DFT results

monoclinic HfO₂, S–Cu defect pair (S_O–Cuᵢ), charge +2, spin 1/2, on the O site with 3 Hf at a mean 2.08 Å, about C1 symmetry, nucleus: O with 1 Cu at 1.95 Å and 3 Hf at 2.14 to 2.18 Å, 1.95 Å from the atom with the most spin | DFT-HSE06 | ¹⁷O isotropic hyperfine coupling constant -30.6 MHz | ¹⁷O dipolar hyperfine coupling T (A∥ = a_iso + 2T) -15.6 MHz | ¹⁷O quadrupolar coupling constant CQ -3.14 MHz | electric field gradient asymmetry parameter 0.49 | N↑ − N↓ in the atom's Voronoi cell 0.085 electrons | l = 0 projected spin population in the atom's PAW sphere 0.004 electrons